DFT results

At the RPBE//r2SCAN+rVV10 level, the removal of one surface atom as GeCl2(g) on Ge(100)-(2×1), with one OH and one H on each dimer, and every OH on the same side of the row, after replacing 2.3 OH per nm² by Cl (1.28 nm² cell) (remark: not checked against measurements; an upper bound) shows a ΔE_removal at the most favorable site found, with any ligands drawn from the surface of 2.25 eV.